DFT results

Calculations on Ba4Ru3TaO12 [R-3m] with DFT (r2SCAN) yield a magnetic moment of 0.0 μB/atom.
Calculations on YOBr [P4/nmm] with r²SCAN+rVV10 yield a formation energy of -3.3 eV/atom.